Computed values

DFT-PBEsol gives Si replacing Ti at the (011) twin boundary in C54-phase TiSi2 (one antisite atom per 1.13 nm², with a the shortest axis and c the longest) (remark: not checked against measurements) an E_seg at the most stable segregation site, relative to a substitutional site in bulk TiSi2 (negative if bound) of -0.80 eV.